Q: What does r2SCAN+rVV10 give for the etch step (*O)Si(CH3)3 + HF(g) + NH3(g) → *OH + NH3(g) + SiF(CH3)3(g) (HF breaking the last Si-O back bond, with NH3 as the proton's relay) on single-silanol-terminated (101) surface of α-cristobalite SiO2 with a hydroxyl density of 4.9 nm⁻² (computational cell spanning 1.63 nm² in the surface plane) (remark: other bonds change too; the saddle covers only a later part of the step)?
A: The μ⊥(TS) − μ⊥(initial surface) per cell, positive toward the vacuum is -0.04 e Å.

Task: estimate the r2SCAN with semicore states result for an O atom (bonded to 2 In, 1 Ga and 1 Zn at 1.92 to 2.27 Å) in amorphous phase of InGaZnO4 (3 K/ps quench) (melt-quench model no. 8, without defects) (remark: such values missed their lab check; a learned potential made the glass).
Answer: C_Q(¹⁷O) 1.42 MHz

Task: estimate the harmonic transition-state theory on RPBE//rev-vdW-DF2 result for the Ti(NH2)Br* fragmentation step giving TiBr* + NH2* on a TiN(100) slab with an N/Ti mixed termination.
Answer: log10 kf(200 °C) in s⁻¹ -4.4, log10 kf(300 °C) in s⁻¹ -1.3, log10 kf(400 °C) in s⁻¹ 0.8 and 300 °C reverse rate constant per site at unit coverages, log10(k/s⁻¹) 12.8

Q: What does r2SCAN meta-GGA give for the vanadium interstitial in Si (remark: a lower state may be missing)?
A: The unpaired electron number in the q = +2 state is 3, the unpaired electron number in the q = -1 state is 0.0 and the local magnetic moment on the V atom in charge state +2, within its PAW sphere is 2.08 μ_B.

Q: What does ωB97X-D3(BJ) give for gaseous C6H5F⁺ (doublet, cation of: fluorobenzene)?
A: The minimum Hirshfeld spin population on a single CH group is 0.03 and the maximum Hirshfeld spin on an individual CH fragment is 0.37.

Task: estimate the PBEsol + Boltzmann transport with electron-phonon scattering result for hcp Zn (P6_3/mmc) (remark: the same calculation in r2SCAN missed its lab check on Hall coefficients for a constant mean free path).
Answer: ordinary RH (B ∥ a, B → 0, 295 K) 0.169 ×10⁻¹⁰ m³/C, low-field ordinary Hall coeff. (295 K, B ∥ c, n-type negative) 1.19 ×10⁻¹⁰ m³/C, direction-averaged ordinary low-field Hall coefficient RH at 295 K (negative for electrons) 0.509 ×10⁻¹⁰ m³/C and phonon-limited Hall mobility at 295 K from direction-averaged transport coefficients 9.4 cm2/V·s

Q: What does PBE0-D3(BJ)/SMD//B3LYP-D4 with 12 explicit outer waters give for the aqueous acid–base equilibrium [TiCl(OH)3(H2O)2] ⇌ H⁺ + [TiCl(OH)4(H2O)]⁻ (remark: the same calculation in ωB97M-V/SMD missed its lab check; the method's mean absolute error on like measurements is 2.2 log units)?
A: The acid dissociation exponent at 25 °C is 3.9.

Q: What does r2SCAN+rVV10 give for initially unpassivated aluminum (100) surface with chlorine adsorbed to an areal density of 12.6 atoms/nm² (simulation cell with a 1.27 nm² cross-section parallel to the surface) (remark: a rebuilt layer, which a real surface needn't reach; from a provisional projection)?
A: The ICOHP(Cl-Al), mean for added Cl bonded to 1 Al is -7.02 eV and the avg. Cl-Al bond order from ICOBI, added Cl on 1 Al is 0.87.